DFT results

formula & symmetry & system & method & remark & result \\
\hline
Co$_5$NiGa$_6$ & - & (010) thin film, ~12 Å thick ({110} of the parent cubic lattice), outermost Co replaced by Ru & mBEEF & - & density of states within about 0.2 eV of the Fermi level 0.531 states/eV per atom \\
Ca$_2$Au$_2$Zn & - & (100) thin film, film thickness ~11 Å, plane indexed on the ordered lattice & PBEsol & doubtful & density of states within about 0.2 eV of the Fermi level 0.451 states/eV per atom \\
Mg$_6$Pd$_2$Zn(11$\bar{2}$0) surface & P$\bar{3}$m1 & 6.9 Å thick film & HSE06 & - & density of states within about 0.2 eV of the Fermi level 0.381 states/eV per atom \\
Ni3Si & Pm-3m & - & r2SCAN+rVV10 & - & density of states within about 0.2 eV of the Fermi level 0.541 states/eV per atom; mean Fermi velocity 1.594 10⁵ m/s \\
Zr$_2$IrPtSi$_2$(010) surface & Pmn2$_1$ & 13.1 Å thick film & PBEsol & - & density of states within about 0.2 eV of the Fermi level 0.585 states/eV per atom \\
Sn3AsTe2 & I4/mmm & (110) surface, 12.1 Å film & HSE06 & doubtful & density of states within about 0.2 eV of the Fermi level 0.363 states/eV per atom \\
orthorhombic PtSi(001) surface & Pnma & 8.9 Å thick film & LDA & - & density of states within about 0.2 eV of the Fermi level 0.385 states/eV per atom \\
TaNbW2 & Fm-3m & (110) surface, 4.5 Å film & HSE06 & - & density of states within about 0.2 eV of the Fermi level 0.937 states/eV per atom \\
TiVO$_4$(110) surface & I4$_1$md & 11.4 Å thick film & PBEsol & - & density of states within about 0.2 eV of the Fermi level 0.203 states/eV per atom; spin polarisation near the Fermi level 94.38 %; largest spin moment on one atom 1.137 μB \\
Ca$_3$YZr$_2$N$_6$(010) surface & C2/m & 5.0 Å thick film & MVS & - & density of states within about 0.2 eV of the Fermi level 0.604 states/eV per atom \\
Sr4RhAg & C2/c & (010) surface, 14.4 Å film & optB88-vdW & - & density of states within about 0.2 eV of the Fermi level 0.592 states/eV per atom \\
MoRh$_3$Zn$_2$(101) surface & P4/mmm & 8.2 Å thick film & LDA & - & density of states within about 0.2 eV of the Fermi level 0.793 states/eV per atom \\
Pt$_3$Pd$_2$Zn$_4$(0001) surface & P$\bar{3}$m1 & 8.0 Å thick film & r2SCAN+rVV10+SOC & doubtful & density of states within about 0.2 eV of the Fermi level 0.282 states/eV per atom \\
Ta$_5$Mo(010) surface & Cmmm & 6.9 Å thick film & HSE06 & - & density of states within about 0.2 eV of the Fermi level 0.947 states/eV per atom \\
Ta8Ru & I4/mmm & (110) surface, 6.9 Å film & PBEsol & - & density of states within about 0.2 eV of the Fermi level 1.097 states/eV per atom \\
BaAgF6 & R-3m & (11-20) surface, 3.8 Å film & PBEsol & - & density of states within about 0.2 eV of the Fermi level 0.277 states/eV per atom \\